First-principles data

Crystal, Symmetry, Case, Method, Surface energy [J/m2], measured
4H-Ag, P63/mmc, "(11-20) surface, 7.2 Å film", EAM (force field), 1.08, Ag (Fm-3m): mean surface energy = 1.14 J/m² (crystal-vapor)
Pt2Ni2Cu5Al, C2, "(100) surface, 4.2 Å film", SevenNet-l3i5 (machine-learned potential), 1.49, -